| Compound | Symmetry | System | Method | Remark | Result |
|---|---|---|---|---|---|
| YCdGa | Cmcm | - | PET-OMat-S (machine-learned potential) | - | volume 22.7 Å³ per atom |
| Si3CGe2 | P3m1 | (11-20) surface, 7.3 Å film | r2SCAN | - | ionisation energy 4.84 eV |
| SrCa2In2As4 | C2/m | - | HSE06 | - | enthalpy of mixing ΔH_mix from the C2/m end members Sr3In2As4 and Ca3In2As4 5.183 meV/atom |
| (0 0 1)-oriented Ni2Cu surface | I4_1/amd | t_film = 5.2 Å | HSE06 | doubtful | work function 4.24 eV |
| MoAl | Fd-3m | - | HSEsol | doubtful: the average over energy may be far from the value at the Fermi level itself, and can even change the other way | density of electronic states g(E) within roughly 0.4 eV on either side of the Fermi level 0.246 states/eV per atom |
| ScTl2InBr6 | R3 | neutral Sc-on-Tl antisite (site 2 of 2), 30-atom cell | LDA | - | total spin moment m_s of the cell 0.000 Bohr magnetons; largest local spin magnetic moment μ_spin 0.000 Bohr magnetons |
| IrRhCoAl3 | P4mm | - | PBEsol | - | transverse wave speed c_T in a polycrystalline solid 3.582 km s⁻¹; elastic Debye temperature θ_D 509.4 K |
| monoclinic Sr2SiO4 | - | - | MN12-SX | - | calculated widest band gap in the vicinity of the Fermi level 6.258 eV; calculated energy of the lowest unoccupied state relative to the highest occupied state 6.258 eV |
| CdHg3STe3 | Amm2 | S-site Sb, sublattice concentration 1/4 | PET-OMat-S (machine-learned potential) | - | substitution energy E_sub 0.87 eV |
| (0 1 0)-oriented In4AlAsSb4 surface | Imm2 | t_film = 9.0 Å | HSE06 | - | calculated E_g 1.21 eV |
| CaSc2Pd2 | P4/mbm | (100) surface, 11.7 Å film | r2SCAN | - | calculated E_g 0.00 eV |
| U2CrN3 | Immm | (010) surface, 7.4 Å film | TM | doubtful | work function 2.76 eV |
| RaCd2Sb2 | P-3m1 | - | PBEsol | - | density of electronic states g(E) within roughly 0.4 eV on either side of the Fermi level 0.066 states/eV per atom |
| (1 1 0)-oriented TlPS3 surface | Immm | t_film = 15.4 Å | HSE06 | - | specific surface energy 0.03 J/m^2 |
| (0001)-oriented TaNi3 surface | P6_3/mmc | t_film = 8.5 Å | r2SCAN+rVV10 | - | specific surface energy 2.75 J/m^2 |
| (1 1 0)-oriented Pd3CuIn2 surface | P4/mmm | t_film = 4.6 Å | r2SCAN | - | specific surface energy 0.98 J/m^2 |
| Mg2Zn5O7 | Imm2 | Hg substituting for Zn (site 1 of 3), 1 in 10 | r2SCAN | - | unit-cell parameter a 3.247 Å; lattice constant b 22.80 Å; c-axis length 4.591 Å; avg. dopant–NN distance (4 neighbors) 2.237 Å; atomic volume change ΔΩ/Ω_0 2.847 % |
| ZrPdAg | P4/nmm | Zr-site Mo, sublattice concentration 1/8 | r2SCAN+SOC | - | density of electronic states g(E) within roughly 0.4 eV on either side of the Fermi level 0.467 states/eV per atom |
| La3Pt3InSn2 | Amm2 | - | r2SCAN | - | density of electronic states g(E) within roughly 0.4 eV on either side of the Fermi level 0.384 states/eV per atom; Hill-averaged shear modulus G_H 45.85 GPa; VRH-averaged elastic modulus E 119.2 GPa; VRH Poisson's ratio 0.300; longitudinal acoustic velocity (polycrystalline average) 3.915 km s⁻¹; transverse wave speed c_T in a polycrystalline solid 2.094 km s⁻¹ |
| CaPtAs | Pmc2_1 | Ca-site Sc (next to 4 As and 6 Pt), sublattice concentration 1/8 | HSE06 | - | calculated energy of the lowest unoccupied state relative to the highest occupied state 0.000 eV |
| Ti2GaGe3 | Amm2 | neutral vacancy on the Ti sublattice (site 1 of 2), periodic cell with 54 atoms | PBEsol | - | density of electronic states g(E) within roughly 0.4 eV on either side of the Fermi level 0.391 states/eV per atom |
| TeSeO4 | Pmc2_1 | - | RS-DDH | - | median optical transition energy E_med 8.731 eV |
| MgZnGa2Al2O8 | Imm2 | - | WC | - | enthalpy of mixing ΔH_mix from the Imma end members ZnGaAlO4 and MgGaAlO4 -1.690 meV/atom |
| Ti4VC2N3 | R3m | As substituting for N (site 3 of 3), 1 in 12 | SOGGA11 | - | density of electronic states g(E) within roughly 0.4 eV on either side of the Fermi level 0.387 states/eV per atom |